Q: What does rev-vdW-DF2 give for the fragmentation of Ir(111)-bound SiH3OC(CF3)(CHC(CF3)(O)) into SiH3 and hexafluoroacetylacetonate (hfac) adsorbates (hfac: hexafluoroacetylacetonate) (remark: not checked against measurements)?
A: The energy of reaction with all species adsorbed separately is -1.88 eV.

Q: What does RPBE//rev-vdW-DF2 give for the dissociation of adsorbed HCOOH into adsorbed COOH and H on C6H6-precovered Mo(110) (1.7 C6H6 per nm²) (1.75 nm² cell) (remark: not checked against measurements)?
A: The energy of reaction with all species adsorbed separately is -0.49 eV.

Q: What does r2SCAN+rVV10 give for the reaction Br* + H* → HBr(g) (recombinative desorption) at an adatom and the nearest rest atom (Ge-Br and Ge-H) on otherwise clean Si(111)-2×2 with adatoms (1.54 nm² cell) (remark: not checked against measurements)?
A: The ΔE_rxn (to separated products) is 1.82 eV.

Task: estimate the optB88-vdW//rev-vdW-DF2 result for the reaction CH2CCHCCH* → CH2CCH* + CHC* on Al-terminated NiAl(100) (remark: not checked against measurements).
Answer: energy of reaction with all species adsorbed separately -0.23 eV

Q: What does HSE06-D3(BJ)//r2SCAN+rVV10 with a CCSD(T) cluster correction give for the etch step (*O)SiF3 + ClF3(g) → *OClF2 + SiF4(g) (ClF3 breaking the last Si-O back bond; once the site has reacted with 2 HF) on α-cristobalite SiO2(101) with a surface F concentration of 4.9 × 10¹⁴ atoms/cm² (1.63 nm² cell) (remark: not checked against measurements; other bonds change too)?
A: The reaction energy ΔE_r (free reactants → free products) is -0.12 eV and the energy of the adsorbed products relative to the separated reactants is -0.36 eV.

Q: What does r2SCAN+rVV10//rev-vdW-DF2 give for the reaction Al(N(CH3)2)2(acac)* → Al(N(CH3)2)2* + acac* on Al/Cu-terminated θ-CuAl2(101) (acac: acetylacetonate) (remark: this method puts whole depositions too far uphill)?
A: The energy of reaction with all species adsorbed separately is 0.56 eV.

Q: What does r2SCAN+rVV10//rev-vdW-DF2 give for CHCHCHCCHCH* + O* -> CHCHCCHCCH* + OH* on Rh (100) (remark: not checked against measurements)?
A: The energy of reaction with all species adsorbed separately is -0.30 eV.

Q: What does PBE0-D3(BJ) on r2SCAN+rVV10 geometries give for the reaction Sn-O + H2O → Sn-OH + H-O of one molecule with one Sn-O bond in amorphous SnO2 (lowest found in a search over such bonds) (remark: the same calculation in r2SCAN+rVV10 missed its lab check on reaction energies; a learned potential made the glass; the search is unsure in glasses with a metal; the attacked bond doesn't fully break)?
A: The Δ_rE relative to the infinitely separated molecule and glass, negative if exoergic is -1.65 eV.

Q: What does PBE0-D3(BJ) on r2SCAN+rVV10 geometries give for the reaction Hf-O + NH3 → Hf-NH2 + H-O of one molecule with one Hf-O bond in amorphous phase of Hf2Si2O5N2 (mean over 3 typical bonds) (remark: the same calculation in r2SCAN+rVV10 missed its lab check on reaction energies; a learned potential made the glass; the search is unsure in glasses with a metal; at some sites the attacked bond doesn't fully break)?
A: The Δ_rE relative to the infinitely separated molecule and glass, negative if exoergic is 1.07 eV.

Task: estimate the HSE06-D3(BJ)//r2SCAN+rVV10 result for the reaction SH* → S* + H* (decomposition of an adsorbed fragment; the group's H moves to a surface P atom that is three or more bonds from its site, and its S atom bonds to a surface Ga atom that is two bonds from its site) at two bonded surface atoms (Ga-SH and P-H) on otherwise clean GaP(110) (1.25 nm² cell) (remark: not checked against measurements).
Answer: ΔE_rxn 0.71 eV and reaction energy (to the product, at the best site found) 0.51 eV

Q: What does RPBE//r2SCAN+rVV10 give for the reaction F* + H* → HF(g) (recombinative desorption) at neighbouring atoms of two dimers in one row (Ge-F and Ge-H) on otherwise clean Ge(001)-(2×1) surface (2.56 nm² cell) (remark: not checked against measurements)?
A: The energy of reaction to the separated products is 0.82 eV, the reaction energy with products still adsorbed is 0.92 eV and the ΔE_des of the gaseous product is -0.11 eV.

Task: estimate the RPBE//rev-vdW-DF2 result for the reaction TiF2* → TiF* + F* on Al-terminated γ-TiAl(110) precovered with 17.5 Al per nm² (1.37 nm² cell) (remark: this method puts whole depositions too far uphill).
Answer: energy of reaction with all species adsorbed separately 0.07 eV

Task: estimate the RPBE//r2SCAN+rVV10 result for the etch step *PdCl + *Cl → PdCl2(g) (the Pd is an adatom, and takes Cl from the terrace) on Pd(111) with 3.8 Cl per nm² on its terrace (1.05 nm² cell) (remark: not checked against measurements; its electronic state is in doubt).
Answer: ΔE_rxn (to adsorbed products) -0.41 eV and E_rxn to the adsorbed product (lowest-energy configuration found) -0.57 eV

Q: What does RPBE//rev-vdW-DF2 give for the SiH2I2* → SiHI2* + H* step on a RhSi(011) surface (MnP type, b < a < c) terminated by Si and precovered with 12.6 Si atoms per nm² (1.58 nm² cell) (remark: not checked against measurements; the search may have missed a lower arrangement of the layer)?
A: The energy of reaction with all species adsorbed separately is -0.81 eV.

Task: estimate the PBE0-D3(BJ) on r2SCAN+rVV10 geometries result for the reaction Si-Si + CH3OH → Si-OCH3 + H-Si of one molecule with one Si-Si bond in hydrogenated amorphous silicon carbide (SiC:H) with 42% H (modelled as Si40C44H60) (mean over 3 typical bonds) (remark: the same calculation in r2SCAN+rVV10 missed its lab check on reaction energies; the glass is a bond-switching model; many such bonds gave no path).
Answer: Δ_rE relative to the infinitely separated molecule and glass, negative if exoergic 0.61 eV

Q: What does HSE06-D3(BJ)//r2SCAN+rVV10 give for the ligand transfer O* + COCl2 → O-COCl* + Cl*, which hands Cl to a top Al atom (originally bonded to 3 O) on clean α-Al2O3(0001) (1.37 nm² cell) (remark: not checked against measurements; includes a rearrangement of the surface)?
A: The ΔE from the separated reactants to the product is -2.44 eV.

Q: What does rev-vdW-DF2 give for the elementary step CH2N(CH)CH2CH2N* → CHN(CH)CH2CH2N* + H* at the Co/Si-terminated (110) surface of CoSi2 (remark: not checked against measurements)?
A: The energy of reaction with all species adsorbed separately is 0.00 eV.

Task: estimate the RPBE//rev-vdW-DF2 result for the surface reaction cyclo[CH2CH2CH2CHCH](ads) → cyclo[CH2CH2CHCHCH](ads) + H(ads) on HfN(100) with mixed Hf/N termination (remark: not checked against measurements).
Answer: energy of reaction with all species adsorbed separately -0.05 eV

Task: estimate the RPBE//r2SCAN+rVV10 result for the reaction F* + SiF3* → SiF4 (ligand's removal by a reducing agent's fragment; following SiF4 → SiF3* + F*; the grafted Si is bonded to three W of the surface) on pristine W(110) surface (1.13 nm² cell) (remark: not checked against measurements).
Answer: energy of reaction to the separated products 0.13 eV, reaction energy with products still adsorbed 0.41 eV and ΔE_des of the gaseous product -0.27 eV

Q: What does rev-vdW-DF2 on r2SCAN+rVV10 geometries give for the reaction Hf-O + H2 → Hf-H + H-O of one molecule with one Hf-O bond in amorphous phase of La2Hf2O7 (at one 2.15 Å bond picked for a low transition state and for a low product, with the attacked Hf bonded to 6 O, and the leaving O to 2 Hf and 2 La at angles of 90°, 123° and 126° to the bond) (remark: the same calculation in r2SCAN+rVV10 missed its lab check on reaction energies; a learned potential made the glass; other bonds change too; the search is unsure in glasses with a metal; the energy may include a settling of the glass)?
A: The Δ_rE relative to the infinitely separated molecule and glass, negative if exoergic is 0.09 eV.

Task: estimate the RPBE//r2SCAN+rVV10 result for the etch step (*Si)2(*SiH)SiH + Br(g) → (*Si)2(*SiH)Si• + HBr(g) (Br• taking H) on H-terminated Si(100)-(2×1) (one H per dimer atom) (1.18 nm² cell) (remark: not checked against measurements; the product is barely a minimum; without the halogen atom's spin-orbit coupling).
Answer: energy of the adsorbed products relative to the separated reactants -0.57 eV

Task: estimate the RPBE//rev-vdW-DF2 result for CCHCH2O* + O* -> CCHCHO* + OH* on Pt (111) (remark: not checked against measurements).
Answer: energy of reaction with all species adsorbed separately -0.63 eV

Task: estimate the RPBE//rev-vdW-DF2 result for dissociation of adsorbed Mo(N(CH3)2)4(NH3) into adsorbed Mo(N(CH3)2)4(NH2) and adsorbed H on Mo/N-terminated β-Mo2N(001) (remark: this method puts whole depositions too far uphill).
Answer: energy of reaction with all species adsorbed separately -1.14 eV

Task: estimate the RPBE//rev-vdW-DF2 result for SiH2OH(ads) → SiH2(ads) + OH(ads) on Mo/Si-terminated t-MoSi2(110) (remark: not checked against measurements).
Answer: energy of reaction with all species adsorbed separately 0.12 eV

Task: estimate the r2SCAN+rVV10//rev-vdW-DF2 result for the reaction SiCl2N(CH3)2* → N(CH3)2* + SiCl2* on Si/Ti-terminated Ti5Si3(0001) (remark: not checked against measurements; run without spin, with rev-vdW-DF2's change with spin added; the program warned about an electronic state).
Answer: energy of reaction with all species adsorbed separately -0.19 eV

Task: estimate the optB88-vdW//rev-vdW-DF2 result for the splitting of surface-bound NiCl2 into surface-bound NiCl and Cl on the Ni/Si-terminated (111) face of NiSi already carrying 5.2 CH3 adsorbates per square nanometer (1.16 nm² cell) (remark: this method puts whole depositions too far uphill; the layer rearranges into a higher form than its reference, and a lower one may exist; it may split as it lands).
Answer: energy of reaction with all species adsorbed separately -0.22 eV

Q: What does RPBE//rev-vdW-DF2 give for the surface reaction SiH2Cl_ads → SiHCl_ads + H_ads on C54-type TiSi2(131) terminated by both Si and Ti atoms (axis convention a < b < c) (remark: not checked against measurements)?
A: The energy of reaction with all species adsorbed separately is -0.10 eV.

Task: estimate the r2SCAN on r2SCAN+rVV10 geometries result for the reaction Si-CH3 + H2S → Si-SH + CH4 of one molecule with one Si-CH3 bond in organosilicate glass (SiCOH) with one methyl group to each Si (modelled as Si22C22O33H66) (at one 1.85 Å bond picked for a low product, with the attacked Si bonded to 2 O and 2 C, and the leaving C to 3 H and 1 Si at angles of 111°, 111° and 112° to the bond) (remark: the same calculation in r2SCAN+rVV10 missed its lab check on reaction energies; the glass is a bond-switching model).
Answer: reaction energy (relative to the gas-phase molecule and pristine glass, by-product in the gas phase, negative if exothermic) -0.77 eV

Task: estimate the RPBE//rev-vdW-DF2 result for the reaction Al(CH3CH(CH2)CH3)2(iPr-amd)* → Al(CH3CH(CH2)CH3)(iPr-amd)* + CH3CH(CH2)CH3* on Al/Cu-terminated η2-CuAl(001) (axes b < c < a) (iPr-amd: N,N'-diisopropylacetamidinate) (remark: this method puts whole depositions too far uphill).
Answer: energy of reaction with all species adsorbed separately -1.18 eV

Q: What does r2SCAN+rVV10 give for the reaction Zn(CH3)2(g) → ZnCH3* + CH3* (dissociative adsorption) at two atoms of one trimer (bare As and bare As) on InAs (111)B (clean, 2x2 reconstruction) (1.92 nm² cell) (remark: not checked against measurements; other bonds change too)?
A: The ΔE_rxn from the separated reactants to the product is -0.33 eV.

Task: estimate the optB88-vdW//rev-vdW-DF2 result for the reaction CH3C* → CH2C* + H* on Al-terminated D023-ZrAl3(110) (remark: not checked against measurements).
Answer: energy of reaction with all species adsorbed separately 0.00 eV

Q: What does rev-vdW-DF2//r2SCAN+rVV10 give for the ligand transfer Cl* + Hacac → acac* + HCl, which hands acac to a top Ga atom (originally bonded to 3 N and 2 Cl) on GaN(0001) with 75 % Cl coverage relative to top-layer Ga (1.05 nm² cell) (remark: not checked against measurements; other bonds change too; the polar slab has an unscreened field)?
A: The reaction energy ΔE = E(separated products) − E(separated reactants) is 0.15 eV and the reaction energy before product desorption, relative to the separated reactants is 0.56 eV.